- Zr3C2Si (P6_3/mmc), V_C^× defect, 36-atom cell, from the pure elements: DFT (PBEsol) formation enthalpy 2.42 eV
- La2Pd2In (P4/mbm), neutral La vacancy, 30-atom cell, from the pure elements: PET-MAD-S 1.6 (machine-learned potential) formation enthalpy 3.42 eV
- CaYAu2Ga4 (Amm2), Au_Ca^× defect, 32-atom cell, from the pure elements: DFT (PBEsol) formation enthalpy 2.36 eV
- ordered Sn0.75Ge0.25S0.25Se1.75 (P3m1), S_Sn^× defect (site 3 of 3), 48-atom cell, from the pure elements: optB88-vdW (remark: doubtful: it includes the strain energy of another functional's geometry) formation enthalpy 1.80 eV
- CaIn2Bi (P4/mmm), V_In^× defect, 32-atom cell, from the pure elements: HSE06 hybrid DFT (remark: doubtful: it includes the strain energy of another functional's geometry) formation enthalpy 0.45 eV
- Fe4Cu3CdO12 (Im-3), V_O^× defect, 40-atom cell, from the pure elements: DFT (PBEsol) (remark: doubtful) formation enthalpy 2.43 eV
- Li3Ba2NbN4 (C2/c), V_Nb^× defect, 60-atom cell, from the pure elements: r2SCAN meta-GGA (remark: doubtful: a label or description may not fit the structure that was computed) formation enthalpy 11.16 eV
- LiF2H (R-3m), V_F^× defect, 32-atom cell, from the pure elements: HSE06 hybrid DFT (remark: doubtful: it includes the strain energy of another functional's geometry) formation enthalpy 6.53 eV